Simulation summary

Q: What does SCAN give for Ta3TiC4 [Pm-3m]?
A: The density of states N(E) averaged over approximately EF ± 0.4 eV is 0.287 states/eV per atom.

Task: estimate the PW91 result for Pb [Fm-3m] (remark: doubtful).
Answer: density of states N(E) averaged over approximately EF ± 0.4 eV 0.480 states/eV per atom